Computed values

crystal, symmetry, theory, transverse speed of sound in a polycrystal [km/s], elastic Debye temperature [K]
InGaAl2Sb3As, Cm, r²SCAN, 2.029, 236.4
K2BaSrI6, C2/m, PET-OMat-S (machine-learned potential), 1.087, 99.70
NaRbBi2S4, C2, PBEsol, 1.419, 155.3
Ag4HfTe3S, Cm, PBEsol, 1.551, 172.7
Y2Co3RuP4, C222, PET-OMat-S (machine-learned potential), 3.702, 504.3
Tl2Cu6SeS3, Cm, PET-OMat-S (machine-learned potential), 1.368, 172.2
Cd2Mg3ZnS6, Cm, PBEsol, 2.375, 281.2
Ba3MgCd2O6, C2, PBEsol, 2.071, 263.4